formula & symmetry & case & functional & remark & result \\
\hline
Ba$_2$ZrTiO$_6$ & P4/mmm & -0.75% uniaxial strain along [110] & DFT (PBEsol) & - & energy relative to the unstrained structure 0.656 meV atom⁻¹; uniaxial stress (tension positive) -1.954 GPa \\
PtAgCu$_2$ & R$\bar{3}$m & +0.8% uniaxial strain along [0001] & DFT (PBE) & doubtful & energy relative to the unstrained structure 0.505 meV atom⁻¹ \\
Pb$_6$SeTe$_5$ & C2/m & +2.4% biaxial strain in the (100) plane & GFN1-xTB (tight binding) & - & energy relative to the unstrained structure 7.751 meV atom⁻¹; mean biaxial stress (tension positive) 1.774 GPa \\
Cd3Zn2S3Se2 & Cm & +1.12% shear strain between [001] and [010] & PET-OMAD-S (machine-learned potential) & - & energy relative to the unstrained structure 0.166 meV atom⁻¹; shear stress τ 0.200 GPa \\
Fe$_2$CoNi & Pmma & +3% biaxial strain in the (010) plane & MEAM (force field) & - & energy relative to the unstrained structure 13.79 meV atom⁻¹; mean biaxial stress (tension positive) 4.296 GPa \\
Cu6InSn & P4/mmm & -0.5% biaxial strain in the (001) plane & DFT (PBE) & doubtful & energy relative to the unstrained structure 0.392 meV atom⁻¹ \\
Ba3Al3SiGe2 & R32 & +3% biaxial strain in the (0001) plane & DFT (PBE) & doubtful & energy relative to the unstrained structure 16.78 meV atom⁻¹ \\
antifluorite Rb2S & Fm-3m & -3% biaxial strain in the (001) plane, other dimensions held & MACE-MPA-0 (machine-learned potential) & - & energy relative to the unstrained structure 10.65 meV atom⁻¹; mean biaxial stress (tension positive) -1.524 GPa \\
ZrSiO4 & P4/nbm & +3% shear strain between [100] and [001] & DFT (r2SCAN) & - & energy relative to the unstrained structure 3.404 meV atom⁻¹; shear stress τ 3.699 GPa \\
wurtzite GaN & P6$_3$mc & +3% biaxial strain in the (0001) plane & DFT-LDA & - & energy relative to the unstrained structure 26.35 meV atom⁻¹; mean biaxial stress (tension positive) 11.93 GPa \\
Hf$_4$CN$_3$ & C2/m & -1.5% biaxial strain in the (001) plane & CHGNet 0.3.0 (machine-learned potential) & - & energy relative to the unstrained structure 5.448 meV atom⁻¹; mean biaxial stress (tension positive) -4.807 GPa \\
delafossite-type CuTaN$_2$ & - & -2% uniaxial strain along [1-100] & PET-OMAD-S (machine-learned potential) & - & energy relative to the unstrained structure 3.888 meV atom⁻¹; uniaxial stress (tension positive) -5.370 GPa \\
MnMoO4 & Cmmm & +1% biaxial strain in the (010) plane & PET-OMat-S (machine-learned potential) & doubtful: it relaxed to a cell whose proportions differ from the given one's by over 8% & energy relative to the unstrained structure 11.15 meV atom⁻¹; mean biaxial stress (tension positive) -4.743 GPa \\
awaruite (Ni$_3$Fe) & - & +1.6% biaxial strain in the (110) plane & EAM (force field) & - & energy relative to the unstrained structure 9.500 meV atom⁻¹; mean biaxial stress (tension positive) 8.607 GPa \\
Pb$_3$WO$_5$BrCl & Cmcm & -1% biaxial strain in the (010) plane & PET-OMat-S (machine-learned potential) & - & energy relative to the unstrained structure 1.121 meV atom⁻¹; mean biaxial stress (tension positive) -0.912 GPa \\
ordered Sn$_{0.4}$Ge$_{0.6}$Te & C2/m & +1.5% biaxial strain in the (001) plane & MACE-MPA-0 (machine-learned potential) & - & energy relative to the unstrained structure 3.156 meV atom⁻¹; mean biaxial stress (tension positive) 1.142 GPa \\